Calculated properties

crystal	space group	case	functional	remark	principal ¹⁷⁷Hf hyperfine value (smallest in size) [MHz]	principal ¹⁷⁷Hf hyperfine value (middle in size) [MHz]	principal ¹⁷⁷Hf hyperfine value (largest in size) [MHz]
monoclinic HfO2	P21/c	S on O's site next to Ta on Hf's site, charge 0, spin 1/2, on the O site with 3 Hf at a mean 2.08 Å, about C1 symmetry, nucleus: Hf with 6 O at 2.04 to 2.34 Å and 1 S at 2.38 Å, 4.43 Å from the atom with the most spin	hybrid DFT (HSE06)	hardly checked against measurements for such a metal; the isotropic part lacks core polarization	19.9	20.2	23.4